First-principles data

When the (110) surface of fluorite-type NiSi₂ (9.5 Å slab) is calculated with GGA-PBEsol, the work function is 4.83 eV. In the lab, NiSi2 (Fm-3m) shows a work function of 5.03 eV.